First-principles data

gamma-trititanium pentaoxide, Bi at the Ti position (site 1 of 2), 1 in 12
functional: r²SCAN
lattice constant a: 10.06 Å
lattice constant b: 5.196 Å
lattice constant c: 7.210 Å
mean distance from the doped site to its 6 nearest neighbours: 2.309 Å
change in volume per atom: 3.848 %

GaAlPSb (space group Pm), Ge substituting for Sb (site 2 of 2), 1 in 8
functional: r²SCAN
lattice constant a: 5.805 Å
lattice constant b: 4.028 Å
lattice constant c: 8.220 Å
mean distance from the doped site to its 4 nearest neighbours: 2.454 Å
change in volume per atom: -1.559 %